When CO2 (Fm-3m, cubic) is calculated with PW91, the DOS near E_F (about ±0.2 eV) is 0.734 states/eV per atom, the mean magnitude of the group velocity on the Fermi surface is 3.755 10⁵ m/s and the relative total energy (P41212 phase taken as zero) is 2971 meV/atom.